Calculated properties

- an O vacancy with 2 N in place of 2 O beside it near the interface of amorphous Al2O3 on amorphous InGaZnO4, 5.1 Å into the amorphous Al2O3 from interface 1: HISS (remark: one site in one model; the glass itself may hold the carrier; the defect moves or rebonds away from this site; includes a wider rearrangement of the stack; the same calculation in HSE06 missed its lab check) thermodynamic transition level ε(+2/0) relative to the valence band maximum of amorphous InGaZnO₄ 2.75 eV
- interstitial O near the interface of amorphous HfO2 on amorphous InGaZnO4, 1.4 Å into the amorphous InGaZnO4 from interface 1, bonded to 1 O at charge +2, bonded to 1 Ga + 3 Zn at charge -2: HISS (remark: one site in one model; the glass itself may hold the carrier; includes a wider rearrangement of the stack; the defect moves or rebonds away from this site; the same calculation in HSE06 missed its lab check) thermodynamic transition level ε(0/-2) relative to the valence band maximum of amorphous InGaZnO₄ 2.78 eV